Computed values

1. SiMe4 adsorbed on bare AlN(10-10), coverage 1.08 per nm², reacted: split into SiC3H9 (on Al and N) and CH3 (on Al), 1 Si-C bond opened: r2SCAN+rVV10 (remark: not checked against measurements; other products may be lower) adsorption energy of the reacted state relative to the gas-phase molecule (negative if exothermic) -2.25 eV
2. hydrogen-terminated silicon (110) surface with one H atom on each topmost Si, reaction Si-H* + SiHCl3 → Si-SiHCl2* + HCl, in-plane cell area 1.25 nm², pressure of the gas 10 Pa: transition-state theory on optB88-vdW//r2SCAN+rVV10 (remark: r2SCAN+rVV10 missed its lab check on sticking probabilities; with estimated vibrations) log10 of the net rate per site in s⁻¹ at 150 °C, for this reaction in the absence of competing ones -25.2, log10 of the net rate per site in s⁻¹ at 250 °C, for this reaction in the absence of competing ones -20.4, log10 of the net rate per site in s⁻¹ at 350 °C, for this reaction in the absence of competing ones -17.1, log10 of the net rate per site in s⁻¹ at 450 °C, for this reaction in the absence of competing ones -14.6
3. EtOH adsorbed on bare α-Al2O3(0001), coverage 0.73 per nm², intact: r2SCAN+rVV10 E_def,surf 0.29 eV, E_def(adsorbate) 0.05 eV, interaction term of the adsorption energy, with adsorbate and surface in their deformed geometries -2.10 eV, change in nonlocal dispersion energy on adsorption -0.24 eV
4. low-density a-InGaZnO4 (ρ = 5.53 g/cm³), O atom (bonded to 1 In, 1 Ga and 1 Zn; 3.36 Å from the defect) at an O vacancy (charge +2; the missing O was bonded to 3 In; nearest metals In at 2.3 Å, In at 2.4 Å, In at 3.0 Å, Ga at 3.5 Å and In at 3.6 Å): r²SCAN (remark: such values missed their lab check; a learned potential made the glass; includes a lasting rearrangement of the glass) oxygen-17 quadrupolar coupling C_Q 5.47 MHz, ηQ 0.30